Computed values

MnBF5 (Cmc21) | r2SCAN+U | computed least direct gap 5.18 eV